cubic caesium silver antimony chloride, p-type conduction by HSE06+SOC => thermoelectric power (TEP) at 300 K with doping of 1e+18 per cubic centimetre 509 uV/K, thermoelectric power (TEP) at 300 K with doping of 1e+19 per cubic centimetre 314 uV/K, thermoelectric power (TEP) at 300 K with doping of 1e+20 per cubic centimetre 142 uV/K, thermoelectric power (TEP) at 300 K with doping of 1e+21 per cubic centimetre 30 uV/K
CuBS2 in I-42d, at 600 K by r²SCAN => a-axis lattice thermal conductivity 4.9 W/m·K, lattice thermal conductivity κ_l in the b direction 4.9 W/m·K, κ_ph ∥ c 5.6 W/m·K